First-principles data

Experimentally, unstrained AgGaO2 (β, Pna21) has a band gap of 2.1 eV. With M06, we obtain for delafossite silver gallium oxide [No. 166] (+6.75% [11̄00]/[112̄0] shear strain) a computed min. direct gap of 4.043 eV.
With HSE06, we obtain for trigonal Rb₂NaAlF₆ [No. 164] a formation energy from the elements of -3.25 eV per atom.
Calculations on PbZn4SSe4 [R3m] with vdW-DF3-opt1 yield a formation energy from the elements of -0.59 eV per atom.
Calculations on orthorhombic W₂IrNi [No. 25] with PBEsol yield a speed of sound (shear waves, polycrystal) of 2.868 km/s and a θD from elastic constants of 396.2 K.
With optB88-vdW, we obtain for orthorhombic Mn₂IrB₂ [No. 65] a DOS within ~0.2 eV of EF of 0.830 states/eV per atom, a spin polarization near the Fermi level of 6.76 % and a maximum local spin moment of 2.401 Bohr magnetons.
With r²SCAN+D3(BJ), we obtain for GeTe [Cmc21] (on the lattice of SiTe) a DOS within ~0.2 eV of EF of 0.168 states/eV per atom and an average Fermi velocity of 3.888 10⁵ m/s.
With WC, we obtain for orthorhombic Sn₂Pb₂S₃Se [No. 47] a computed band gap Eg of 0.00 eV.
With PBEsol, we obtain for monoclinic HfGeO₄ (hafnium germanate) [No. 12] (remark: without LO-TO splitting) a highest phonon wavenumber at q = 0 (without LO–TO splitting) of 909 1/cm.
With TM, we obtain for hexagonal Ti₃Pt [No. 194] a DOS within ~0.2 eV of EF of 1.242 states/eV per atom.
With rMS-RPBEl, we obtain for cubic TiAuCuZn [No. 216] a DOS within ~0.2 eV of EF of 0.455 states/eV per atom and an average Fermi velocity of 4.154 10⁵ m/s.
Calculations on trigonal PdAuPtSn₂ [No. 156] (with the lattice vectors of PdAuNiSn₂) with BLYP yield a DOS within ~0.2 eV of EF of 0.338 states/eV per atom.
With MACE-MPA-0 (machine-learned potential), we obtain for tetragonal SrNb₂Si₂C [No. 123] a Hill-averaged shear modulus GH of 57.17 GPa, a Young's modulus (Voigt–Reuss–Hill average) of 147.9 GPa, a stiffness matrix element C11 of 244.2 GPa, a stiffness matrix element C12 of 87.34 GPa, a stiffness matrix element C13 of 65.76 GPa and a stiffness matrix element C33 of 170.1 GPa.
Calculations on Sr2ZnO3 [Pnma] with rigid-ion Morse (force field) (remark: without LO-TO splitting) yield a highest phonon wavenumber at q = 0 (without LO–TO splitting) of 595 1/cm.
With vdW-DF3-opt1, we obtain for tetragonal Be₂SnSiP₄ [No. 82] (biaxial ε∥ = +3%, (001) plane) an atomic volume of 18.8 Å3/atom.
Calculations on tetragonal CsMg₂Cd₂P₃ [No. 99] with r²SCAN (remark: doubtful: two programs disagree under PBEsol) yield a me* of 0.32 mₑ.
With PBEsol+SOC, we obtain for tetragonal YCoIrGe₂ [No. 119] a computed band gap Eg of 0.00 eV.